According to r2SCAN, NiPd2Pt2 (I4/mmm, tetragonal) has an elastic shear modulus of 82.9 GPa, an E of 221 GPa, a Poisson's ratio ν of 0.33, a density ρ of 15.4 g/cc, an inverse volume compressibility of 219 GPa and a universal anisotropy factor A_U of 0.52.

According to r2SCAN, LuNbN2 (P63/mmc) has an elastic shear modulus of 187 GPa, an E of 453 GPa, a Poisson's ratio ν of 0.21, a density ρ of 10.5 g/cc, an inverse volume compressibility of 261 GPa and a universal anisotropy factor A_U of 0.02.